First-principles data

An O atom (bonded to 2 In and 2 Zn; to 3 In and 1 Zn without the defect; 3.75 Å from the defect) at interstitial H (charge +1; as a hydroxyl; nearest metals In at 2.3 Å, Zn at 2.5 Å, In at 2.6 Å, Zn at 3.0 Å and In at 3.1 Å) in amorphous In-Ga-Zn oxide (In:Ga:Zn = 2:1:3) was studied in HSE06 on r2SCAN geometries (remark: such values missed their lab check; a learned potential made the glass), where its quadrupole coupling C_Q of ¹⁷O equals 2.99 MHz.